Computed values

We ran DFT-HSE06 on CoTaTe2 [P2_1/c, monoclinic] and found that its computed E_g^dir is 0.10 eV.
When CuSiBS4 [I-4] is calculated with DFT-HSE06, the computed E_g^dir is 2.35 eV.